Compound; System; Method; Remark; Result
a free-standing (101) film of 5 cation layers cut from tetragonal (P42/nmc) ZrO2; indexed on a 3.6 × 3.6 × 5.2 Å cell, with 5 H2O taken up on each face per 45 Å² cell; one-shot HSE06 on r2SCAN+rVV10 orbitals and geometries; not checked against measurements; "energy with respect to the bulk monoclinic (P21/c) phase and isolated H2O at 0 K -5.9 meV per cation; total energy of the corresponding bulk phase relative to the bulk m-phase (P21/c) 96.6 meV per cation"
free-standing (100) slab of monoclinic (P21/c) HfO2 with 6 cation layers; with 3 H2O taken up on each face per 27 Å² cell; r2SCAN on r2SCAN+rVV10 geometries; not checked against measurements; energy with respect to the bulk monoclinic (P21/c) phase and isolated H2O at 0 K -120.1 meV per cation